crystal; system; method; remark; O vacancy filling energy relative to ½Cl2 (q = 0 empty, q = +1 filled, E_F at the CBM, negative if exothermic) [eV]; O vacancy filling energy relative to ½Cl2 (q = +2 empty, q = +1 filled, E_F at the CBM, negative if exothermic) [eV]
chlorine substituting for oxygen in amorphous InGaZnO4 with a low density of 5.24 g/cm³; O site, first shell in the undefected cell: 2 Zn at 1.99, 2.00 Å + 2 In at 2.05, 2.16 Å; HSE06; "a learned potential made the glass; not checked against measurements; one site in one model; includes a lasting rearrangement of the glass"; -1.88; -2.34